Calculated properties

Crystal	Symmetry	Method	net magnetic moment μ [μB/atom]
Cs2TlBi3	P63/mmc	r2SCAN+rVV10	0.00
KNi2Sn5As3	R3m	r²SCAN	0.00
CsAsTeO6	P312	r2SCAN+rVV10	0.00
LiCaYF6	P3	r²SCAN	0.00
Sr2FePtO6	R-3	r²SCAN	0.00
PbF2 (lead difluoride)	P63/mmc	r2SCAN+rVV10	0.00
ScNb3B8	P6/mmm	r²SCAN	0.00
Cs4NiOF4	P4/nmm	r2SCAN+U	0.00